Simulation summary

SrPd5Bi2 (space group Immm), (001) surface, 11.5 Å film by hybrid DFT (HSE06) → work function 4.4 eV
TaMo5 (space group P-3m1, trigonal), (10-10) slab, 7.7 Å film by DFT (PBEsol) → work function 4.2 eV
MgTi2C (space group R3m, rhombohedral), (11-20) slab, 9.2 Å film by v2-sregTM → work function 3.4 eV
Ta3C2 (space group R-3c, rhombohedral), (10-11) slab, 9.0 Å film by DFT (r2SCAN) → work function 3.6 eV
Co2Pd2Ni5 (space group C2/m, monoclinic), (100) slab, 10.2 Å film by hybrid DFT (HSE06) (remark: doubtful) → work function 4.1 eV
Sc2TiZn3 (space group P4/mmm), (110) surface, 13.7 Å film by hybrid DFT (HSE06) → work function 4.0 eV
Sc6Zn5Si (space group Cmmm, orthorhombic), (010) slab, 7.0 Å film by hybrid DFT (HSE06) → work function 4.0 eV
CoIn6Bi2 (space group P-62m, hexagonal), (10-10) slab, 13.8 Å film by r2SCAN+rVV10 → work function 4.3 eV